Q: What does DFT-PBEsol give for rhombohedral Zn$_{2}$In$_{3}$MnS$_{8}$ [R$\bar{3}$m, no. 166]?
A: The density of states within about 0.4 eV of the Fermi level is 0.191 states/eV per atom, the spin polarisation near the Fermi level is 44.60 % and the largest spin moment on one atom is 3.556 μB.

Task: estimate the DFT-r2SCAN result for a vanadium substitutional on Cd (next to 4 Te) in rhombohedral Mg$_{2}$Cd$_{2}$SeTe$_{3}$ [R3m, no. 160] (1-in-8 replacement) (remark: doubtful: the run may have ended in a false, metastable or unconverged electronic or spin state).
Answer: substitution energy 1.03 eV

Task: estimate the DFT-PBEsol result for the (0001) rhombohedral AgCu$_{8}$ surface [R$\bar{3}$, no. 148] (6.3 Å thick layer).
Answer: work function 4.90 eV

Task: estimate the WC result for the (10$\bar{1}$0) rhombohedral MoBiF$_{6}$ surface [R$\bar{3}$, no. 148] (4.9 Å thick layer).
Answer: magnetic moment 0.38 μB per atom

Task: estimate the r2SCAN+SOC result for a neutral Sn vacancy in Sc6Sn2O [Fm-3m] (36-atom cell).
Answer: density of states within about 0.4 eV of the Fermi level 1.112 states/eV per atom

Task: estimate the HSE12s result for the (11$\bar{2}$0) hexagonal Ti$_{4}$AlSiN$_{2}$ surface [P$\bar{6}$m2, no. 187] (4.4 Å thick layer).
Answer: work function 3.45 eV

Q: What does DFT-HSE06 give for tetragonal La$_{5}$PtZn$_{4}$ [P4/mmm, no. 123] (remark: doubtful: it includes the strain energy of another functional's geometry)?
A: The formation energy is -0.51 eV per atom.

Q: What does rVV10 give for trigonal ScInSnF$_{6}$ [P3, no. 143]?
A: The bulk modulus is 20 GPa.

Task: estimate the SOGGA result for the Ge$_{\mathrm{Nb}}$ defect in ferroelectric LiNbO$_{3}$ [R3c, no. 161] (1-in-8 replacement).
Answer: theoretical widest gap near the Fermi level 3.170 eV and theoretical gap between filled and empty levels 0.000 eV
Experimentally, undoped LiNbO3 (R3c) has an optical gap of 3.8 eV (single crystal, approximate, absorption edge at 330 nm).

Q: What does DFT-HSE06 give for a neutral Na vacancy in trigonal ThNa<sub>2</sub>F<sub>6</sub> [P-31m] (27-atom cell)?
A: The theoretical widest gap near the Fermi level is 8.720 eV, the theoretical gap between filled and empty levels is 0.000 eV, the net spin moment of the cell is 1 μB and the largest spin moment on one atom is 0.081 μB.

Q: What does PET-OMat-S (machine-learned potential) give for tetragonal Ti$_{4}$NbCo$_{5}$ [P4/mmm, no. 123]?
A: The elastic constant C44 is 65.22 GPa, the Poisson's ratio (Hill average) is 0.345, the longitudinal speed of sound in a polycrystal is 5.696 km/s, the transverse speed of sound in a polycrystal is 2.769 km/s and the elastic Debye temperature is 389.9 K.

Task: estimate the DFT-PBEsol result for the (10-10) surface of Pd5Ni [R32] (6.7 Å film).
Answer: work function 4.77 eV

Task: estimate the DFT-PBEsol result for a neutral O interstitial in CuMoO4 [Cmcm] (36-atom cell).
Answer: net spin moment of the cell 6 μB and largest spin moment on one atom 0.633 μB

Q: What does DFT-PBEsol give for orthorhombic Pt$_{5}$Cu$_{2}$Ga [Pbam, no. 55]?
A: The bulk modulus is 237 GPa.

Q: What does DFT-HSE06 give for the neutral V$_{\mathrm{O}}$ defect (next to 3 Mg and 1 Pd) in orthorhombic Mg$_{2}$PdO$_{4}$ [Imma, no. 74] (56-atom simulation cell, with respect to the elemental phases) (remark: doubtful: it includes the strain energy of another functional's geometry)?
A: The formation energy is 3.08 eV.

Task: estimate the DFT-r2SCAN result for the (110) tetragonal BaAu$_{2}$InSn surface [P4/nmm, no. 129] (7.3 Å thick layer).
Answer: surface energy 0.67 J/m²

Q: What does HISS give for EuIrSn2 [Cmcm]?
A: The theoretical band gap is 0.00 eV.

Task: estimate the rev-vdW-DF2 result for the neutral Ru$_{\mathrm{Sc}}$ defect in tetragonal ScRuPtSn [I$\bar{4}$m2, no. 119] (simulation box of 32 atoms).
Answer: density of states within about 0.4 eV of the Fermi level 0.423 states/eV per atom

Q: What does HSE06@PBE give for the (11$\bar{2}$0) trigonal ordered CdS$_{0.5}$Se$_{0.5}$ surface [P3m1, no. 156] (4.2 Å thick layer)?
A: The theoretical band gap is 3.11 eV.

Task: estimate the DFT (LDA) result for a neutral H interstitial in TaMoRh3Co3 [P-6m2] (24-atom cell) (remark: doubtful: the result may have an error that comes from the set-up or the analysis).
Answer: density of states within about 0.4 eV of the Fermi level 0.836 states/eV per atom

Q: What does DFT-r2SCAN give for the neutral Cl$_{\mathrm{Pd}}$ defect in orthorhombic K$_{2}$PdF$_{3}$Cl [Amm2, no. 38] (simulation box of 28 atoms)?
A: The mean outward shift of the defect site's first shell of neighbours is 0.307 Å and the largest shift of a host atom is 0.649 Å.

Q: What does DFT-PBEsol give for the (100) surface of Ti4Mo [P21/m] (8.9 Å film)?
A: The theoretical band gap is 0.00 eV.

Task: estimate the DFT-HSE06 result for the (100) orthorhombic MgZn$_{2}$Se$_{2}$Te surface [Imm2, no. 44] (8.3 Å thick layer).
Answer: electron affinity 3.25 eV

Q: What does HISS give for the (11$\bar{2}$0) trigonal MgSnCoF$_{6}$ surface [P312, no. 149] (8.0 Å thick layer)?
A: The electron affinity is 2.05 eV.